DFT results

With r2SCAN meta-GGA, we obtain for yttrium palladium silicide (Y<sub>2</sub>Pd<sub>6</sub>Si) (R-3m) a CIE L* of 80, an a* of -3, a CIELAB yellow-blue coordinate b* of 4 and a C*<sub>ab</sub> of 5.
With r2SCAN meta-GGA, we obtain for PdCu7 (Fm-3m) a CIE L* of 86, an a* of 0.00, a CIELAB yellow-blue coordinate b* of 6 and a C*<sub>ab</sub> of 6.
With r2SCAN meta-GGA, we obtain for Sc<sub>4</sub>RuIn<sub>3</sub> intermetallic (P4/mmm) a CIE L* of 78, an a* of -2, a CIELAB yellow-blue coordinate b* of 2 and a C*<sub>ab</sub> of 3.
Calculations on ScRu<sub>2</sub>Ga intermetallic (Fm-3m) with r2SCAN meta-GGA yield a CIE L* of 66, an a* of -12, a CIELAB yellow-blue coordinate b* of 3 and a C*<sub>ab</sub> of 12.
Calculations on BaZnGa intermetallic (Imm2) with r2SCAN meta-GGA yield a CIE L* of 79, an a* of -1, a CIELAB yellow-blue coordinate b* of 2 and a C*<sub>ab</sub> of 2.
With r2SCAN meta-GGA, we obtain for Y<sub>5</sub>NS<sub>4</sub> (I4/mmm) a CIE L* of 83, an a* of -8, a CIELAB yellow-blue coordinate b* of 57 and a C*<sub>ab</sub> of 58.
Calculations on YSc<sub>2</sub>Ag<sub>3</sub> intermetallic (P4/mmm) with r2SCAN meta-GGA yield a CIE L* of 69, an a* of 5, a CIELAB yellow-blue coordinate b* of 3 and a C*<sub>ab</sub> of 6.
Calculations on Sc3FePd2 (P4/mmm) with r2SCAN meta-GGA yield a CIE L* of 75, an a* of 4, a CIELAB yellow-blue coordinate b* of 9 and a C*<sub>ab</sub> of 10.